With HSE06, we obtain for C₄H₁₄N₁₆O₂ (P1̄) a calculated least direct gap of 4.49 eV and a calculated band gap with spin-orbit coupling of 4.49 eV.